Q: What does r²SCAN+U give for Ca₃ZnMnO₆ (R3̄c, rhombohedral)?
A: The E_form is -2.69 eV/atom.